First-principles data

rev-vdW-DF2//r2SCAN+rVV10 predicts that EtI adsorbed on amorphous HfO2 with 6.7 OH per nm² (coverage 0.84 per nm², intact) (remark: not checked against measurements; one small patch, and a learned potential made the glass) has an adsorption energy (negative if bound) of -0.71 eV.
RPBE ΔSCF on r2SCAN+rVV10 geometries predicts that a C atom (bonded to O and Ru, and to 3 Ru of the surface; one of 3 alike) of intact adsorbed tricarbonyl(1,3-cyclohexadiene)ruthenium on Ru(0001) surface with a 1/4 ML p(2×2) oxygen adlayer in hcp hollow sites (coverage 0.99 per nm²) (remark: not checked against measurements) has a core-level C 1s binding-energy shift (relative to C bonded to O and Ru in gaseous Ru(chd)(CO)3, after adding the adsorbate-free surface's work function) of -2.23 eV.
CCSD(T)//ωB97X-D3(BJ) gives gaseous GaBr2I (name: dibromoiodogallium) a vertical ionization energy of 10.08 eV.
PW6B95-D3(BJ)//ωB97X-D3(BJ) predicts that the gas-phase silylation MoH2Cp2 + Si2H6 → MoH(SiH3)Cp2 + SiH4 (remark: not checked against measurements; a lower saddle may exist) has an activation enthalpy at 298 K (from separated reactants, singlet path) of 161.6 kJ/mol.
HSE06//r2SCAN+rVV10 predicts that the reaction O(surface) + 2 HBr(g) → 2 Br(surface) + H2O(g) on initially bare In<sub>2</sub>O<sub>3</sub>(111) slab in the bixbyite structure with 6.8 O/nm² removed and 2 Br added in place of each (1.78 nm² cell) (remark: not checked against measurements; a rebuilt layer, which a real surface needn't reach) has a mean reaction energy (from zero up to this coverage) of -1.68 eV and a mean reaction energy (from 5.1 per nm² up to this coverage) of -0.98 eV.
B2GP-PLYP-D3(BJ)//ωB97X-D3(BJ) gives the WBr3⁻ + Br dissociation channel of electron attachment to an isolated WBr4 molecule (remark: not checked against measurements) a thermochemical threshold energy at 0 K of 1.51 eV.
r2SCAN+rVV10 gives H<sub>2</sub>S adsorbed on the fluorinated m-ZrO<sub>2</sub>(-111) surface with a surface F density of 18.0 nm⁻² (coverage 0.75 per nm², intact) (remark: the surface is metastable, as it has a lower form; a bond of the surface opens) a deformation energy of the surface of 0.35 eV, a deformation energy of the adsorbate of 0.00 eV, an interaction energy of the deformed adsorbate and surface of -0.99 eV, a nonlocal dispersion term of the adsorption energy of -0.19 eV, a zero-point energy change on adsorption of 0.10 eV and a highest harmonic wavenumber of the adsorbate of 2699 cm-1.
HSE predicts that a W interstitial defect in zinc-blende boron phosphide (space group F-43m) (with the pure elements as reservoirs) (remark: a lower state may be missing; a hybrid suits this metal reservoir poorly; not checked against measurements) has a formation energy with Fermi level in mid gap of 7.09 eV, a most stable charge with Fermi level in mid gap of 0.00 e, a formation energy with Fermi level at valence band top (charge +2) of 6.09 eV, a formation energy with Fermi level at valence band top (charge +1) of 6.34 eV and a formation energy with Fermi level at valence band top (charge 0) of 7.09 eV.
DD-r2SCAN gives a pair made of a H interstitial defect and a P-for-C substitution in 4H-silicon carbide (in its lowest form at each charge) (remark: the pair may not be bound; not checked against measurements) a relaxation volume (charge +2, Fermi level at the valence band top) of 15.3 Å³, a relaxation volume (charge +2, Fermi level at the conduction band bottom) of 16.2 Å³, a slope of the formation energy with tensile biaxial strain in the (001) plane (charge +2, Fermi level at the valence band top) of -426 meV/%, a slope of the formation energy with tensile strain under uniaxial stress along [100] (charge +2, Fermi level at the valence band top, minimum over orientations) of -178 meV/% and a slope of the formation energy with tensile strain under uniaxial stress along [100] (charge +2, Fermi level at the valence band top, maximum over orientations) of -163 meV/%.
a mean-field microkinetic model on rev-vdW-DF2 (worse than guessing on published processes) predicts that the CpIr(C2H4)2/SiH<sub>4</sub> thermal ALD process for IrSi on Si-terminated IrSi(011) (b < a < c) (doses: 10 Pa for 2 s then 100 Pa for 10 s, with 5 s purges) (remark: this model missed its lab check; growth from the precursor alone may be false; the model has no sink for the precursor's carbon, so any that stays limits growth; no growth of IrSi, with solid C favoured; that may be false, as this functional puts deposition too far uphill) has a net Ir growth per cycle (200 °C) of 0.00 atoms/nm² and a net Si growth per cycle (200 °C) of 0.00 atoms/nm².
ωB97M-V/SMD//B3LYP-D4 predicts that HF-mediated Si–N bond scission in the SiCN model cluster Si(NH<sub>2</sub>)<sub>3</sub>-N(CH<sub>3</sub>)SiH<sub>3</sub> in water (3 further explicit waters, etchant at 1 mol/L, associative path) (remark: this method missed its lab check; the change with temperature is unreliable; probably overstates the barrier, as another protonated group would leave first; ωB97M-V's Si-N barriers are far below those from measured etch rates) has a Gibbs energy barrier at 80 °C (largest rise from the reactants or any minimum reached first) of 46.4 kJ/mol and a log10 of the Eyring rate per bond in s⁻¹ (80 °C, 1 mol/L of etchant) of 6.0.
HSE06-D3(BJ)//r2SCAN+rVV10 with a CCSD(T) cluster correction predicts that the etch step (*Si)2(*SiF)Si• + CCl4(g) → (*Si)2(*SiF)SiCl + CCl3(g) (the dangling bond taking Cl from CCl4) on Si(100)-(2×1) passivated with one F per dimer atom (two per dimer) (1.18 nm² cell) (remark: not checked against measurements) has an adsorption energy before reaction (negative if bound) of -0.41 eV, a reaction energy (from the separated reactants to the separated products) of -1.21 eV, a reaction energy (from the separated reactants to the adsorbed products, before desorption) of -1.45 eV and a desorption energy of the gaseous product of 0.24 eV.
rev-vdW-DF2//r2SCAN+rVV10 predicts that the reaction Si2H6(g) → SiH3* + SiH3* (dissociative adsorption; SiH3 goes to the Si atom and SiH3 to the Sn atom) at the two atoms of one dimer (bare Si and bare Sn) on otherwise H-covered Si(001)-2×1 (2.36 nm² cell) (remark: not checked against measurements) has an adsorption energy before reaction (negative if bound) of -0.50 eV and a reaction energy (from the separated reactants to the product, at the best site found) of -1.88 eV.
B2GP-PLYP-D3(BJ)//ωB97X-D3(BJ) gives gaseous NbO(NH2)3 (name: triamidooxoniobium) (remark: not checked against measurements; a structure keeps a stray imaginary mode) an adiabatic ionization energy of 8.69 eV and an adiabatic electron affinity of -0.04 eV.
optB88-vdW//r2SCAN+rVV10 gives the reaction [C6H17N2Si]* + HfCl4 → Cl* + [C6H17N2Si]HfCl3* at a full inhibitor layer of bis(dimethylamino)dimethylsilane (bound by SiMe2(NMe2)2 → SiC6H17N2* + ½ H2; 0.7 per nm²) on bare Co(0001) surface (1.47 nm² cell) (remark: not checked against measurements; other bonds change too) a reaction energy (from the separated reactants to the adsorbed products) of -1.43 eV.
transition-state theory on r2SCAN+rVV10 predicts that one N2 molecule in amorphous Al<sub>2</sub>O<sub>3</sub> network (at one cell's bottleneck, in a ring of 5 Al and 5 O atoms, centred 1.66 Å from the nearest atom of the undisturbed glass, closest contact N to Al 2.02 Å) (remark: not checked against measurements; a learned potential made the glass; bonds of the glass change; for the intact gas, which may also react with the glass; the gas is partly an ion, which semilocal DFT favours; a lower path may be missing; uncertain by an order of magnitude or more; a real film may be far more permeable) has a log10 of the permeability in mol/(m s Pa) (that cell's, dilute gas, 25 °C) of -102.5, a log10 of the permeability in mol/(m s Pa) (that cell's, dilute gas, 200 °C) of -70.6 and a log10 of the permeability in mol/(m s Pa) (that cell's, dilute gas, 400 °C) of -54.4.
RPBE//r2SCAN+rVV10 predicts that the reaction O-HfCl3* + MeOH → O-HfCl2(OMe)* + HCl (co-reactant's ligand exchange; following O-H* + HfCl4 → O-HfCl3* + HCl; the grafted Hf is bonded to one O and one OH of the surface) on α-cristobalite SiO2(101) with 4.9 single silanols per nm² (1.63 nm² cell) (remark: r2SCAN+rVV10 missed its lab check on barriers) has an activation barrier (from the adsorbed state) of 0.89 eV, a transition-state energy (relative to the separated reactants) of 0.44 eV, a reverse barrier (from the adsorbed products) of 0.22 eV and an overall barrier (largest rise from any state to a later one, desorption included) of 0.89 eV.
LAK on r2SCAN geometries predicts that an O atom (bonded to 2 Ga and 1 Zn; 2.87 Å from the defect) at an O vacancy (charge +2; the missing O was bonded to 1 In and 2 Zn; nearest metals In at 2.3 Å, Zn at 2.5 Å, Zn at 2.8 Å, Ga at 3.2 Å and Ga at 3.4 Å) in reduced-density amorphous InGaZnO<sub>4</sub> (ρ = 4.75 g cm⁻³) (remark: such values missed their lab check; a learned potential made the glass) has a quadrupole coupling C_Q of ¹⁷O of 4.44 MHz.
RPBE//rev-vdW-DF2 gives the reaction SiF2* → SiF* + F* on Mo(110) precovered with 10.7 O per nm² (1.12 nm² cell) (remark: the layer has a lower arrangement that the search missed; the layer rearranges into a higher form than its reference, and a lower one may exist) a reverse activation barrier from the separately adsorbed products of 1.19 eV and an energy of the transition state less that on the clean surface, both relative to the gas of 1.43 eV.
ωB97M-V/SMD//B3LYP-D4 gives the aqueous Si(CH<sub>3</sub>)(NH<sub>2</sub>)<sub>2</sub>-NHSiH<sub>3</sub> + HF + H<sub>3</sub>O⁺ reaction (Si–N cleavage, SiCN cluster model) (3 further explicit waters, etchant at 1 mol/L, its parts already together, associative path) (remark: this method missed its lab check; no saddle was found, so a constrained structure stands in for it) an electronic energy of the fourth transition state relative to the separated reactants (Si-N breaks) of -129.3 kJ/mol.
transition-state theory on rev-vdW-DF2//r2SCAN+rVV10 gives MoCl5 adsorbed on a full inhibitor layer of butylphosphonic acid (bound by BuPO3H2 → PC4H10O3* + ½ H2; 5.6 per nm²) on clean TiN(100) surface (1.78 nm² cell, gas at 10 Pa) (remark: not checked against measurements; the adsorbed precursor is ionized, so this holds only at about one per cell; with estimated vibrations) a log10 of the equilibrium fractional coverage by the intact molecule, ignoring reactions (400 °C) of -6.6.
harmonic transition-state theory on rev-vdW-DF2 predicts that the reaction BC* → B* + C* on Si-terminated tetragonal MoSi2(112) (remark: this method missed its lab check on barriers; the surface itself rearranges; an adsorbed atom has sunk below the surface; the saddle has no imaginary mode on a rigid slab) has a log10 of the backward rate constant in s⁻¹ (300 °C, per site at unit coverages) of 4.3.
r2SCAN+rVV10 predicts that wurtzite ZnO alloyed with Ca at 8.33% of the cation sites ((0001) film at +2% biaxial strain, one quasi-random Zn44Ca4O48 cell, single domain) (remark: not checked against measurements) has an elastic constant C11 of 195 GPa, an elastic constant C12 of 122 GPa, an elastic constant C13 of 106 GPa, an elastic constant C33 of 153 GPa and an elastic constant C44 of 41 GPa.
r2SCAN+rVV10 predicts that Ta in place of Hf paired with N in place of O at the 180° domain wall on (010) in polar orthorhombic (Pca21) Hf0.5Zr0.5O2 (with the tetragonal pattern reversed and the polar layers in register, which is locally Pbca, cations ordered in planes that alternate along c, charge 0, defect at (0, 0, 0) and (0.25, -0.25, 0.25) of the non-polar parent's cell, 3-fold O site, one defect per 53 Å² of wall, wall moving with oxygen crossing the cation plane) (remark: not checked against measurements) has a barrier for the wall to step through the defect (easier direction) of 0.764 eV, a barrier for the wall to step through the defect (harder direction) of 0.868 eV, a highest overall climb for the wall to pass the defect (easier direction) of 0.826 eV, a highest overall climb for the wall to pass the defect (harder direction) of 0.868 eV and a barrier for the same area of wall without the defect of 0.743 eV.